Calculations on orthorhombic Pt4Ag4Mg3Pb (No. 25) with LAK (remark: doubtful: it includes the strain energy of another functional's geometry) yield a mixing enthalpy with respect to Imma PtAgPb and Imma PtAgMg of 1.579 meV atom⁻¹.
Calculations on a neutral germanium vacancy (V_Ge) (site 4 of 4) in trigonal ordered Ge0.25Si0.75 (No. 156) (supercell of 48 atoms) with DFT-HSE06 (remark: doubtful: the moment doesn't fit the electron count, so bands are partly filled on this k-mesh) yield a calculated energy separation between the highest filled and lowest empty states of 0.000 eV, a total spin moment m_s of the cell of 2.5 μB and a highest spin moment of any atom of 0.181 μB.
With DFT-PBEsol, we obtain for a neutral boron vacancy (V_B) in rhombohedral HfTiBN (No. 160) (supercell of 28 atoms) an average nearest-neighbor outward relaxation at the defect site of 0.069 angstrom and a displacement d_max of the most displaced host atom of 0.106 angstrom.
Calculations on rhombohedral ordered Sn0.5Ge0.5S0.5Se0.5 (No. 160) with DFT-r2SCAN yield a calculated bandgap energy of 0.42 eV.
With r²SCAN+SOC, we obtain for Ti substituting for Lu in fluorite-type LuH2 (Fm-3m) (1 in 8) a N(E) within ~0.4 eV of E_F of 0.200 states/eV per atom.
With PBE+D3(BJ), we obtain for a neutral tungsten-on-molybdenum antisite defect (W_Mo) in hexagonal ordered W0.5Mo0.5S2 (No. 187) (24-atom cell, μ_i = μ_i(pure element)) an energy of formation of 0.15 eV.
With DFT (LDA), we obtain for the (100) facet of monoclinic Ti2Mo3 (No. 12) (slab thickness = 19.0 Å) a work function of 3.68 eV.
With revPBE, we obtain for Ru substituting for Co in CoP3 (Im-3) (1 in 8) (remark: doubtful: it includes the strain energy of another functional's geometry) a substitution energy of 0.43 eV.
Calculations on the (100) surface of Sn2SSe (Pmn21) (4.1 Å film) with DFT-PBEsol yield a VBM depth below vacuum of 4.95 eV.
Calculations on the (100) facet of monoclinic Li4NiPdAs4 (No. 12) (slab thickness = 12.6 Å) with DFT-r2SCAN (remark: doubtful: it includes the strain energy of another functional's geometry) yield a γ_surf of 0.34 J m-2.
Calculations on hexagonal Ti6BSi2 (No. 189) with LAK yield a N(E) within ~0.4 eV of E_F of 0.586 states/eV per atom.
With DFT-PBEsol, we obtain for the (110) facet of orthorhombic PdNiGeSi (No. 25) (slab thickness = 7.1 Å) a calculated bandgap energy of 0.00 eV.